r2SCAN on HSE06 geometries gives substitutional yttrium on the hafnium site adjacent to substitutional aluminum on the hafnium site (Y_Hf–Al_Hf) in HfO₂ [Pca2₁] (charge -1, spin 1/2, about C1 symmetry, nucleus: Hf with 7 O at 2.02 to 2.29 Å, 2.29 Å from the atom with the most spin) (remark: this charge is never the stable one; the electron may be partly the host's own; the isotropic part lacks core polarization) an isotropic ¹⁷⁷Hf hyperfine coupling a of -9.39 MHz and an axial ¹⁷⁷Hf hyperfine coupling b (A∥ = a + 2b) of -0.26 MHz.